Simulation summary

With harmonic transition-state theory on optB88-vdW//rev-vdW-DF2, we obtain for the loss of one H atom from adsorbed NH<sub>3</sub> to the Rh(111) surface, leaving NH<sub>2</sub>* and H*, at a fluorine precoverage of 11.9 atoms per nm² (cell cross-section 1.01 nm^2) (remark: the same calculation in rev-vdW-DF2 missed its lab check on clean surfaces' barriers) a log10 of the forward rate constant in s⁻¹ at 200 °C of -14.4, a log10 of the forward rate constant in s⁻¹ at 300 °C of -9.6 and a log10 of the forward rate constant in s⁻¹ at 400 °C of -6.2. With harmonic transition-state theory on optB88-vdW//rev-vdW-DF2, we obtain for H transfer from adsorbed SiH<sub>2</sub>I<sub>2</sub> to the Mo/Si-terminated tetragonal MoSi<sub>2</sub>(110) surface to give SiHI<sub>2</sub>* and H* (remark: the same calculation in rev-vdW-DF2 missed its lab check on barriers; it probably has a faster way to split) a log10 of the forward rate constant in s⁻¹ at 200 °C of 7.8, a log10 of the forward rate constant in s⁻¹ at 300 °C of 8.7, a log10 of the forward rate constant in s⁻¹ at 400 °C of 9.3, a log₁₀(k_−1/s⁻¹), reverse step, per site with θ = 1 for each reacting adsorbate, T = 300 °C of 7.7 and a log10 of the probability of reaction per surface impingement from the gas at 300 °C of 0.0. With harmonic transition-state theory on RPBE//rev-vdW-DF2, we obtain for the reaction Ru(C6H6)(chd)* → Ru(chd)* + C6H6* on Ru(10-15) precovered with 5.9 O per nm² (1.69 nm² cell, chd: 1,3-cyclohexadiene) (remark: the layer rearranges into a higher form than its reference, and a lower one may exist; an adsorbate's ring lies on the surface, and has nearly left its metal; the search may have missed a lower arrangement of the layer; may be too fast, as any rise to the separated fragments isn't counted) a log10 of the forward rate constant in s⁻¹ at 200 °C of 11.7, a log10 of the forward rate constant in s⁻¹ at 300 °C of 11.9 and a log10 of the forward rate constant in s⁻¹ at 400 °C of 12.1. With harmonic transition-state theory on rev-vdW-DF2, we obtain for the reaction Co(tmeda)Cl2* → Co(tmeda)Cl* + Cl* on Co/Si-terminated CoSi(100) precovered with 5.1 CH3 per nm² (1.56 nm² cell, tmeda: tetramethylethylenediamine) (remark: this method missed its lab check on clean surfaces' barriers; the barrier may be too high, as the path starts above the reactants' lowest state; may be too fast, as any rise to the separated fragments isn't counted) a log10 of the forward rate constant in s⁻¹ at 200 °C of 2.1, a log10 of the forward rate constant in s⁻¹ at 300 °C of 3.9, a log10 of the forward rate constant in s⁻¹ at 400 °C of 5.1 and a log10 of the reactive uptake coefficient at 300 °C, excluding site blocking by the layer of -0.1. With harmonic transition-state theory on RPBE//rev-vdW-DF2, we obtain for the reaction Mo((CH<sub>3</sub>)<sub>3</sub>CN)2(N(CH<sub>3</sub>)<sub>2</sub>)2* → Mo(CH<sub>3</sub>C(CH<sub>2</sub>)(CH<sub>3</sub>)N)((CH<sub>3</sub>)<sub>3</sub>CN)(N(CH<sub>3</sub>)<sub>2</sub>)2* + H* on Mo(321) precovered with 9.0 NH per nm² (cell cross-section 1.67 nm^2) (remark: the layer rearranges into a higher form than its reference, and a lower one may exist; it may split as it lands; the barrier may be far too high, as the path may not begin at the reactant's lowest pose; the search may have missed a lower arrangement of the layer; may be too fast, as any rise to the separated fragments isn't counted; the reactant is unbound in this method, so this means little) a log10 of the forward rate constant in s⁻¹ at 200 °C of 1.0, a log10 of the forward rate constant in s⁻¹ at 300 °C of 3.6 and a log10 of the forward rate constant in s⁻¹ at 400 °C of 5.4. With harmonic transition-state theory on RPBE//rev-vdW-DF2, we obtain for the reaction SiHCl<sub>3</sub>* → SiCl<sub>3</sub>* + H* on Si-terminated CoSi<sub>2</sub>(111) precovered with 3.6 CO per nm² (cell cross-section 1.12 nm^2) (remark: may be too fast, as any rise to the separated fragments isn't counted; the reactant is unbound in this method, so this means little) a log10 of the forward rate constant in s⁻¹ at 200 °C of 3.1, a log10 of the forward rate constant in s⁻¹ at 300 °C of 4.7 and a log10 of the forward rate constant in s⁻¹ at 400 °C of 5.9. Calculations on the reaction Al(C2H5)(MeCp)* → Al(MeCp)* + C2H5* on Al-terminated D023-ZrAl3(110) with harmonic transition-state theory on optB88-vdW//rev-vdW-DF2 (remark: the same calculation in rev-vdW-DF2 missed its lab check on barriers) yield a log10 of the forward rate constant in s⁻¹ at 200 °C of 11.3, a log10 of the forward rate constant in s⁻¹ at 300 °C of 11.6, a log10 of the forward rate constant in s⁻¹ at 400 °C of 11.7 and a log₁₀(k_−1/s⁻¹), reverse step, per site with θ = 1 for each reacting adsorbate, T = 300 °C of 10.3. Calculations on dissociation of adsorbed SiCl<sub>4</sub> into SiCl<sub>3</sub>* and Cl* on the Ni/Si-terminated (111) surface of NiSi at an EtCp precoverage of 1.9 nm⁻² (cell cross-section 1.54 nm^2) with harmonic transition-state theory on rev-vdW-DF2 (remark: this method missed its lab check on clean surfaces' barriers; may be too fast, as any rise to the separated fragments isn't counted) yield a log10 of the forward rate constant in s⁻¹ at 200 °C of 7.0, a log10 of the forward rate constant in s⁻¹ at 300 °C of 7.9, a log10 of the forward rate constant in s⁻¹ at 400 °C of 8.6 and a log10 of the reactive uptake coefficient at 300 °C, excluding site blocking by the layer of -4.1.